Crystal, Space group, System, Theory, Result, lab value
Nb10Ge7, P-31m, "neutral v_Nb (site 3 of 3), supercell size: 34 atoms", PBEsol, density of states within about 0.4 eV of the Fermi level 0.525 states/eV per atom, -
Sr2InSn, Fm-3m, "(110) facet, d_slab = 8.5 Å", r²SCAN, mean distance to the nearest neighbour 3.479 Å; distance between the film's outermost nuclei 5.944 Å; shortest distance between two atoms 3.428 Å, -
ScPbIO6, P312, -, r²SCAN, lattice constant a 5.379 Å; lattice constant c 5.266 Å, -
InGa4Al3N8, Cm, "Mg_Al (site 3 of 3), 1/9 substitution", PBEsol, substitution energy 2.98 eV, -
TaRhP, Pnma, "(010) facet, d_slab = 5.6 Å", r2SCAN+SOC, work function 4.61 eV, -
PdGeSe4, P2/m, -, rVV10, density of states within about 0.2 eV of the Fermi level 0.322 states/eV per atom; shear modulus (Hill average) 15.88 GPa; Young's modulus (Hill average) 42.11 GPa; Poisson's ratio (Hill average) 0.326, -
Sc9Bi3CN2, P-3m1, -, r²SCAN, density 6.459 g/cm³; mean distance to the nearest neighbour 2.440 Å; lattice constant a 6.381 Å; lattice constant c 7.813 Å; mean distance from N to its 6 nearest neighbours 2.250 Å; mean distance from C to its 6 nearest neighbours 2.267 Å, -
SrSnO3, P21/m, -, HSEsol, theoretical widest gap near the Fermi level 3.933 eV; theoretical gap between filled and empty levels 3.933 eV, SrSnO3 (Pnma): band gap = 4.0 eV (approximate value)
RbLaTl2Br6, R3, "Cs substituting for Rb, 1 in 4", LDA, theoretical widest gap near the Fermi level 3.429 eV; theoretical gap between filled and empty levels 3.429 eV, -
TiNbZnSn, Pmmm, "Pb substituting for Sn, 1 in 8", PET-OMat-S (machine-learned potential), substitution energy 0.99 eV, -
ZrTiAs2, P63mc, -, PBEsol, lowest optical phonon at the zone centre (negative if imaginary) 103.0 cm⁻¹, -
strontium pyrotantalate, Cmcm, "K_Sr (12-fold site), 1/8 substitution", r²SCAN, lattice constant a 3.966 Å; lattice constant b 27.27 Å; lattice constant c 5.698 Å; mean distance from the doped site to its 12 nearest neighbours 2.827 Å; change in volume per atom -0.019 %, -